Calculated properties

PET-OMat-S (machine-learned potential) gives Ag3Cu3In2 [#166] (+3% biaxial strain in (10-10), no Poisson relaxation) an energy relative to the unstrained cell of 17.05 meV/atom and a mean in-plane stress, positive in tension of 4.927 GPa.
PET-MAD-S 1.6 (machine-learned potential) predicts that PaRu2In [Fm-3m] (-1.6% biaxial strain in the (001) plane) has an energy relative to the unstrained cell of 2.864 meV/atom and a mean in-plane stress, positive in tension of -1.204 GPa.
PET-OMAD-S+D3(BJ) (machine-learned potential) gives As2Ga3In2Sb3 [#160] (+1.6% biaxial strain in (0001), no Poisson relaxation) an energy relative to the unstrained cell of 5.347 meV/atom and a mean in-plane stress, positive in tension of 1.873 GPa.
MACE-MPA-0 (machine-learned potential) gives CoGe2IrTa2 [#26] (ε_biax = +1.2% in the (100) plane) an energy relative to the unstrained cell of 3.536 meV/atom and a mean in-plane stress, positive in tension of 3.049 GPa.
r2SCAN predicts that BaNb4O12Sr [#10] (ε_biax = +1.2% in the (100) plane) has an energy relative to the unstrained cell of 1.981 meV/atom and a mean in-plane stress, positive in tension of 2.150 GPa.
MACE-MPA-0 (machine-learned potential) predicts that FeNi3S4 [#215] (+3% biaxial strain in (001), no Poisson relaxation) has an energy relative to the unstrained cell of 11.66 meV/atom and a mean in-plane stress, positive in tension of 3.386 GPa.
PET-OMAD-S (machine-learned potential) gives Al5CuIrTi [#156] (ε_biax = +2% in the (0001) plane) an energy relative to the unstrained cell of 9.223 meV/atom and a mean in-plane stress, positive in tension of 4.764 GPa.
EAM (force field) gives Ag4CoCu3 [#156] (+1.5% biaxial strain in (10-10), no Poisson relaxation) an energy relative to the unstrained cell of 5.207 meV/atom and a mean in-plane stress, positive in tension of 3.641 GPa.
SevenNet-0+D3(BJ) (machine-learned potential) gives Hg3Mg2Te7Zn2 [#160] (ε_biax = -2.25% in the (10-10) plane) an energy relative to the unstrained cell of 5.024 meV/atom and a mean in-plane stress, positive in tension of -1.111 GPa.
MACE-MPA-0 (machine-learned potential) predicts that RuIr8 [I4/mmm] (+3% uniaxial strain along [100]) has an energy relative to the unstrained cell of 21.54 meV/atom and a uniaxial stress, positive in tension of 15.07 GPa.
PET-MAD-S 1.6+D3(BJ) (machine-learned potential) gives GeSi5Sn6 [#156] (+1.5% biaxial strain in (11-20), no Poisson relaxation) an energy relative to the unstrained cell of 4.836 meV/atom and a mean in-plane stress, positive in tension of 1.852 GPa.
PET-OMat-S (machine-learned potential) gives Cs2Li2O4Rh [#71] (ε_biax = +3% in the (001) plane) an energy relative to the unstrained cell of 10.71 meV/atom and a mean in-plane stress, positive in tension of 3.226 GPa.
CHGNet 0.3.0 (machine-learned potential) predicts that LiMgNaSe4Zr [#10] (under uniaxial strain of -1% in the [100] direction) has an energy relative to the unstrained cell of 0.239 meV/atom and a uniaxial stress, positive in tension of -0.355 GPa.
PET-OMat-S (machine-learned potential) gives Se4Ti3 [#12] (under uniaxial strain of +1.5% in the [001] direction, other dimensions fixed) an energy relative to the unstrained cell of 1.405 meV/atom and a uniaxial stress, positive in tension of 1.479 GPa.
GFN1-xTB (tight binding) predicts that Ga3Al2As5 [I-4m2] (+2% biaxial strain in the (001) plane, other dimensions held) has an energy relative to the unstrained cell of 7.057 meV/atom and a mean in-plane stress, positive in tension of 2.308 GPa.
MEAM (force field) gives Co3Fe3Mn [#42] (under uniaxial strain of +1.2% in the [010] direction) an energy relative to the unstrained cell of 0.923 meV/atom and a uniaxial stress, positive in tension of 2.162 GPa.
PET-OMat-S (machine-learned potential) gives NiSiV [#62] (ε_biax = -2% in the (010) plane) an energy relative to the unstrained cell of 9.157 meV/atom and a mean in-plane stress, positive in tension of -6.098 GPa.
PET-OMat-S (machine-learned potential) gives CoCrPt6 [#99] (+2% biaxial strain in (001), no Poisson relaxation) an energy relative to the unstrained cell of 13.95 meV/atom and a mean in-plane stress, positive in tension of 7.388 GPa.
r2SCAN+D3(BJ) gives rhombohedral As2Te3 (ε_biax = +0.75% in the (0001) plane) an energy relative to the unstrained cell of 0.876 meV/atom and a mean in-plane stress, positive in tension of 0.676 GPa.
SevenNet-l3i5+D3(BJ) (machine-learned potential) gives CS2 [#205] (+1.6% biaxial strain in (001), no Poisson relaxation) an energy relative to the unstrained cell of 0.792 meV/atom and a mean in-plane stress, positive in tension of 0.272 GPa.
TM gives As3Ga2In3Sb2 [#44] (under uniaxial strain of +3% in the [010] direction) an energy relative to the unstrained cell of 4.812 meV/atom and a uniaxial stress, positive in tension of 1.788 GPa.
PBEsol predicts that Cd3Hg2S5 [#44] (ε_biax = +1.5% in the (001) plane) has an energy relative to the unstrained cell of 1.447 meV/atom and a mean in-plane stress, positive in tension of 0.660 GPa.
MACE-MPA-0 (machine-learned potential) gives Al3Ga2N4P2Sc [#8] (+2% biaxial strain in (001), no Poisson relaxation) an energy relative to the unstrained cell of 8.165 meV/atom and a mean in-plane stress, positive in tension of 4.261 GPa.
PET-OMat-S (machine-learned potential) gives Fe5Si [#164] (ε_biax = -1% in the (0001) plane) an energy relative to the unstrained cell of 2.854 meV/atom and a mean in-plane stress, positive in tension of -4.178 GPa.
PBEsol predicts that Y3Ni2Ag3 [P-62m] (-1% biaxial strain in the (0001) plane) has an energy relative to the unstrained cell of 1.626 meV/atom and a mean in-plane stress, positive in tension of -1.299 GPa.
GFN1-xTB (tight binding) gives ramsdellite O2Ti [#62] (ε_biax = -1% in the (100) plane) an energy relative to the unstrained cell of 1.499 meV/atom and a mean in-plane stress, positive in tension of -2.470 GPa.
PBEsol gives Al4B3P3As4 [R3m] (+1.5% uniaxial strain along [0001]) an energy relative to the unstrained cell of 2.602 meV/atom and a uniaxial stress, positive in tension of 3.130 GPa.
PBEsol gives Ga3Hf2 [#63] (under uniaxial strain of +1.5% in the [010] direction) (remark: doubtful) an energy relative to the unstrained cell of 2.043 meV/atom.
PBEsol predicts that double perovskite La2LiO6Ta (under +2.4% shear between [100] and [010]) has an energy relative to the unstrained cell of 1.092 meV/atom and a shear stress of 1.148 GPa.
PBEsol gives PbZrO3 [P21/m] (+1.2% uniaxial strain along [010]) an energy relative to the unstrained cell of 0.766 meV/atom and a uniaxial stress, positive in tension of 1.677 GPa.
SevenNet-0 (machine-learned potential) gives FeCo2PtN [P4/mmm] (+2% biaxial strain in the (001) plane) an energy relative to the unstrained cell of 8.370 meV/atom and a mean in-plane stress, positive in tension of 5.872 GPa.
PBEsol predicts that CsRbLi2Br4 [Imm2] (+2.4% shear strain between [100] and [010]) has an energy relative to the unstrained cell of 0.296 meV/atom and a shear stress of 0.124 GPa.